Simulation summary

Crystal  Space group  System  Theory  Mean specific surface energy [J/m2]  Half the trace of the mean surface stress tensor (tensile positive) [N/m]
tetragonal La-Co-Sn compound La$_{6}$Co$_{13}$Sn  I4/mcm, tetragonal  (103) face, top layer Co, then Co, Co, Co, Co, La, Co, 2 Co, La, LaCo, Sn, LaCo, La, 2 Co, Co, La, Co, Co, Co, Co, Co, La and Co and, on the other side, top layer La, then Co, 2 Co, La, LaCo, Sn, LaCo, La and 3 Co  r2SCAN  1.38  1.2
tetragonal Ca-Au-Ga compound Ca$_{2}$AuGa$_{7}$  P4mm, tetragonal  (100) face, top layer CaAuGa$_{3}$, then CaGa$_{4}$ and, on the other side, top layer CaGa$_{4}$, then CaAuGa$_{3}$  r2SCAN  0.86  2.0